DFT results

ordered Hf0.25Ti0.75O2 (space group Immm) by GGA-PBE → average distance from Hf to its 6 nearest neighbors 2.072 Å
ordered Hf0.5Zr0.5VS4 (space group C2/m) by PBE+D3(BJ) → average distance from Hf to its 6 nearest neighbors 2.505 Å, average distance from Zr to its 6 nearest neighbors 2.523 Å
ordered Hf0.5Ti0.5Te2 (space group C2/m) by PBE+D3(BJ) → average distance from Hf to its 6 nearest neighbors 2.842 Å, average distance from Ti to its 6 nearest neighbors 2.782 Å
HfSnSi2O8 (space group P-1) by GGA-PBE → average distance from Hf to its 6 nearest neighbors 2.073 Å
ordered Hf0.5Zr2.5CN2 (space group Pm) by r2SCAN meta-GGA → average distance from Hf to its 6 nearest neighbors 2.299 Å, average distance from Zr to its 6 nearest neighbors 2.312 Å
HfTi2VO8 (space group P-1) by GGA-PBEsol → average distance from Hf to its 6 nearest neighbors 2.060 Å
BaSrHfTiO6 (space group Pmmm) by GGA-PBEsol → average distance from Hf to its 6 nearest neighbors 2.053 Å
HfTi2Nb2C2N3 (space group Imm2) by r2SCAN meta-GGA → average distance from Hf to its 6 nearest neighbors 2.229 Å
ordered Hf1.5Ti1.5CrN4 (space group Immm) by r2SCAN meta-GGA → average distance from Hf to its 6 nearest neighbors 2.189 Å
Sn2Hf3GeSi2O16 (space group Pmm2) by GGA-PBEsol → average distance from Hf to its 6 nearest neighbors 2.055 Å
Hf2TiVO8 (space group C222) by GGA-PBEsol → average distance from Hf to its 6 nearest neighbors 2.051 Å
ordered Hf2.5Zr0.5CN2 (space group Cmmm) by GGA-PBE → average distance from Hf to its 6 nearest neighbors 2.289 Å
HfTiMoN3 (space group Pm) by r2SCAN meta-GGA → average distance from Hf to its 6 nearest neighbors 2.184 Å
ordered CaHf0.5Zr0.5S3 (space group Pmc2_1) by GGA-PBEsol → average distance from Hf to its 6 nearest neighbors 2.531 Å
HfSnPt2S8 (space group C2/m) by PBE+D3(BJ) → average distance from Hf to its 6 nearest neighbors 2.555 Å, average distance from Sn to its 6 nearest neighbors 2.559 Å
HfZrTi4N6 (space group C2) by GGA-PBEsol → average distance from Hf to its 6 nearest neighbors 2.179 Å, average distance from Zr to its 6 nearest neighbors 2.208 Å